DFT results

At the transition-state theory on optB88-vdW//r²SCAN+rVV10 level, the reaction Ge-H* + RuO4 → Ge-(RuO4·H)* on Ge(100)-(2×1), with one H on each dimer atom (1.28 nm² cell, gas at 10 Pa) (remark: r2SCAN+rVV10 missed its lab check on sticking probabilities; a lower path may exist; an electron probably moves on adsorption; the path was followed in a higher electronic state) shows a log10 of the net rate per site in s⁻¹, ignoring competing reactions (150 °C) of 4.3, a log10 of the net rate per site in s⁻¹, ignoring competing reactions (250 °C) of 4.2, a log10 of the net rate per site in s⁻¹, ignoring competing reactions (350 °C) of 4.1 and a log10 of the net rate per site in s⁻¹, ignoring competing reactions (450 °C) of 3.6.